Computed values

Formula  Case  Functional  Remark  BE(Si 2p3/2) relative to E_vac of the surface prior to adsorption (single-line experimental calibration) [eV]  Si 2p3/2 relative binding energy (substrate line set to zero) [eV]
bare Si(100) slab with p(2×2) dimer buckling  surface Si atom (bonded to 3 Si, and to O of the adsorbate; 0.3 Å below the adsorbate-free surface's top heavy atom) beside reacted HCOOH (split into CHO2 (on Si) and H (on Si)), coverage 0.85 per nm²  HSE06 ΔSCF on r2SCAN+rVV10 geometries  other products may be lower  105.23  0.94